## V_O filled by one H in low-density amorphous InGaZnO₄ (mass density 5.24 g/cm³), charge -1, with H bonded to Ga at 1.69 Å, Ga at 1.82 Å, and 2.59 Å from the nearest O
DFT (r2SCAN) results
remark: a learned potential made the glass; this method's wavenumbers just missed their lab check
highest H vibrational frequency in the harmonic approximation: 1442 1/cm
Q_B(H): -0.47 e

## an O vacancy holding one H in amorphous In-Ga-Zn oxide (In:Ga:Zn = 1:3:2), charge +1, with H bonded to Ga at 1.69 Å, In at 1.98 Å, and 2.69 Å from the nearest O
DFT (r2SCAN) results
remark: a learned potential made the glass; this method's wavenumbers just missed their lab check
highest H vibrational frequency in the harmonic approximation: 1514 1/cm
Q_B(H): -0.48 e

## one H trapped in an O vacancy in amorphous In₂O₃, charge +1, with H bonded to In at 1.98 Å, In at 2.18 Å, and 2.75 Å from the nearest O
DFT (r2SCAN) results
remark: a learned potential made the glass; this method's wavenumbers just missed their lab check
highest H vibrational frequency in the harmonic approximation: 1071 1/cm
Q_B(H): -0.51 e

## H_O (one H on an O site) in amorphous In-Ga-Zn oxide with In:Ga:Zn = 5:1:3, charge +1, with H bonded to Ga at 1.65 Å, Zn at 1.74 Å, and 2.56 Å from the nearest O
DFT (r2SCAN) results
remark: a learned potential made the glass; this method's wavenumbers just missed their lab check
highest H vibrational frequency in the harmonic approximation: 1719 1/cm
Q_B(H): -0.48 e